Calculated properties

BaCuAgVS₄ [C2, no. 5] by LDA => electronic density of states near the Fermi level (within about 0.4 eV) 0.363 states/eV per atom, electron spin polarization in an energy window around EF 75.29 %, largest local magnetic moment (spin contribution) 0.933 Bohr magnetons
CaNi4S4O4 [C2/m] by r2SCAN => electronic density of states near the Fermi level (within about 0.4 eV) 0.379 states/eV per atom, G_VRH 36.00 GPa, modulus of elasticity (Hill average) 96.59 GPa, highest phonon frequency at q = 0 for the cell used in the calculation 675.7 cm-1, Poisson's ratio (Hill) 0.342, longitudinal sound speed in the polycrystalline material 5.808 km/s
CaFe₂O₃ [Immm, no. 71] by PBEsol+SOC => electronic density of states near the Fermi level (within about 0.4 eV) 0.667 states/eV per atom, largest local magnetic moment (spin contribution) 3.571 Bohr magnetons, largest absolute orbital contribution to an atom's magnetic moment 0.068 Bohr magnetons
NbVF6 [I4/mmm], +3% biaxial strain in the (001) plane by PBEsol => electronic density of states near the Fermi level (within about 0.4 eV) 0.493 states/eV per atom, highest phonon frequency at q = 0 for the cell used in the calculation 549.8 cm-1, largest local magnetic moment (spin contribution) 2.054 Bohr magnetons, E_strain 20.68 meV per atom, mean in-plane stress σ∥ (positive = tensile) 6.493 GPa